DFT results

Q: What does HSE06 give for the (110) surface of Zr2Ti2CrN5 [I4mm] (8.7 Å film) (remark: not the ground state)?
A: The density of states within about 0.2 eV of the Fermi energy is 0.198 states/eV per atom, the spin polarization around the Fermi energy is -31.93 % and the highest spin moment of any atom is 3.134 Bohr magnetons.

Q: What does PBEsol give for a (1 0 0) slab of Cu2SiTe3 [Imm2, orthorhombic] (8.4 Å thick layer)?
A: The density of states within about 0.2 eV of the Fermi energy is 0.236 states/eV per atom.

Task: estimate the PBEsol result for a (1 1 0) slab of Zr2FePd [P4/mmm, tetragonal] (6.8 Å thick layer).
Answer: density of states within about 0.2 eV of the Fermi energy 0.714 states/eV per atom, spin polarization around the Fermi energy -1.00 % and highest spin moment of any atom 0.180 Bohr magnetons

Q: What does LDA give for a (0 1 0) slab of Ca2YAu3 [Cmmm, orthorhombic] (15.2 Å thick layer)?
A: The density of states within about 0.2 eV of the Fermi energy is 0.604 states/eV per atom.

Q: What does optPBE-vdW give for a (1 0 0) slab of WMo8 [I4/mmm, tetragonal] (9.4 Å thick layer)?
A: The density of states within about 0.2 eV of the Fermi energy is 0.966 states/eV per atom.

Q: What does r2SCAN+rVV10+SOC give for a (1 1 0) slab of BaPt2Sb2 [C2/m, monoclinic] (14.3 Å thick layer)?
A: The density of states within about 0.2 eV of the Fermi energy is 0.459 states/eV per atom.

Q: What does optB86b-vdW give for Y2Pt4InGa [P-3m1]?
A: The density of states within about 0.2 eV of the Fermi energy is 0.507 states/eV per atom.

Task: estimate the HSE06 result for TaRh [P2/m].
Answer: density of states within about 0.2 eV of the Fermi energy 0.735 states/eV per atom

Task: estimate the PBEsol result for Mg6Rh2Pd [P-3m1].
Answer: density of states within about 0.2 eV of the Fermi energy 0.288 states/eV per atom, arithmetic mean of the Voigt and Reuss shear moduli 39.90 GPa, Young's modulus (Voigt–Reuss–Hill average) 102.9 GPa, elastic modulus C11 153.1 GPa, elastic modulus C12 64.10 GPa and elastic modulus C13 35.71 GPa

Task: estimate the vdW-DF3-opt2 result for the (100) surface of BaRh2Zn2 [I4/mmm] (4.5 Å film) (remark: doubtful).
Answer: density of states within about 0.2 eV of the Fermi energy 0.886 states/eV per atom

Q: What does r2SCAN give for a (1 0 1) slab of Ca3Ag2Zn [P4/mmm, tetragonal] (3.4 Å thick layer) (remark: doubtful)?
A: The density of states within about 0.2 eV of the Fermi energy is 0.855 states/eV per atom.

Task: estimate the BEEF-vdW result for Ti2N [P-31m].
Answer: density of states within about 0.2 eV of the Fermi energy 0.860 states/eV per atom

Q: What does HSE06 give for a (11-20) slab of Hf2GeN [P63/mmc, hexagonal] (8.0 Å thick layer)?
A: The density of states within about 0.2 eV of the Fermi energy is 0.329 states/eV per atom.

Q: What does HSE06 give for the (10-10) surface of Y3NiSn5 [P-62m] (19.9 Å film)?
A: The density of states within about 0.2 eV of the Fermi energy is 0.392 states/eV per atom.

Q: What does MS1 give for a (0 0 1) slab of CrPd4 [I4/m, tetragonal] (7.7 Å thick layer) (remark: not the ground state)?
A: The density of states within about 0.2 eV of the Fermi energy is 1.000 states/eV per atom, the spin polarization around the Fermi energy is 51.73 % and the highest spin moment of any atom is 3.701 Bohr magnetons.

Task: estimate the mTASK result for a (1 0 0) slab of YRhAu2 [I4/mmm, tetragonal] (4.0 Å thick layer) (remark: doubtful).
Answer: density of states within about 0.2 eV of the Fermi energy 0.423 states/eV per atom

Task: estimate the r2SCAN result for the (010) surface of MgTiAu4 [Cmmm] (12.9 Å film).
Answer: density of states within about 0.2 eV of the Fermi energy 0.672 states/eV per atom

Q: What does PBEsol give for a (10-10) slab of Sc4RuCu2Ga [R-3m, rhombohedral] (3.9 Å thick layer)?
A: The density of states within about 0.2 eV of the Fermi energy is 0.889 states/eV per atom.

Task: estimate the LDA result for Mo3CrC4 [Imm2, orthorhombic].
Answer: density of states within about 0.2 eV of the Fermi energy 0.264 states/eV per atom

Q: What does PBEsol give for the (110) surface of Fe6Co [I4/mmm] (9.9 Å film)?
A: The density of states within about 0.2 eV of the Fermi energy is 1.018 states/eV per atom, the spin polarization around the Fermi energy is 6.84 % and the highest spin moment of any atom is 2.729 Bohr magnetons.

Task: estimate the PBEsol result for a (0 1 0) slab of Ag2Cu3In [Cm, monoclinic] (4.6 Å thick layer).
Answer: density of states within about 0.2 eV of the Fermi energy 0.335 states/eV per atom

Q: What does WC give for a (1 1 0) slab of V2MoMn [F-43m, cubic] (4.2 Å thick layer)?
A: The density of states within about 0.2 eV of the Fermi energy is 1.208 states/eV per atom.

Q: What does LDA give for MgPt4Pd4 [I4/mmm, tetragonal]?
A: The density of states within about 0.2 eV of the Fermi energy is 1.110 states/eV per atom.

Task: estimate the HSE06 result for the (100) surface of Pd6CuZn2 [Fmmm] (4.0 Å film).
Answer: density of states within about 0.2 eV of the Fermi energy 0.259 states/eV per atom

Q: What does LDA give for a (1 1 0) slab of InSn [I41/amd, tetragonal] (6.9 Å thick layer)?
A: The density of states within about 0.2 eV of the Fermi energy is 0.408 states/eV per atom.

Q: What does MS-PBEl give for a (1 1 0) slab of Ta5Ru [P4/mmm, tetragonal] (6.8 Å thick layer)?
A: The density of states within about 0.2 eV of the Fermi energy is 1.255 states/eV per atom.

Task: estimate the r2SCAN result for a (1 1 0) slab of MnNiSn [F-43m, cubic] (8.2 Å thick layer).
Answer: density of states within about 0.2 eV of the Fermi energy 0.439 states/eV per atom and highest spin moment of any atom 4.118 Bohr magnetons

Task: estimate the BEEF-vdW result for a (010) film of Ag5Cu (about 8 Å thick ({11-20} on the underlying hexagonal axes)).
Answer: density of states within about 0.2 eV of the Fermi energy 0.283 states/eV per atom

Q: What does r2SCAN give for HfTi3C2As2 [P3m1]?
A: The density of states within about 0.2 eV of the Fermi energy is 0.629 states/eV per atom.

Q: What does r2SCAN+SOC give for Pd3AgZn [C2/m, monoclinic]?
A: The density of states within about 0.2 eV of the Fermi energy is 0.343 states/eV per atom.

Q: What does r2SCAN give for a (0 1 0) slab of Ca2Rh2Sb [C2/c, monoclinic] (11.3 Å thick layer)?
A: The density of states within about 0.2 eV of the Fermi energy is 0.383 states/eV per atom.

Q: What does PBEsol give for a (1 0 1) slab of TaPt [P4/mmm, tetragonal] (9.2 Å thick layer)?
A: The density of states within about 0.2 eV of the Fermi energy is 0.752 states/eV per atom.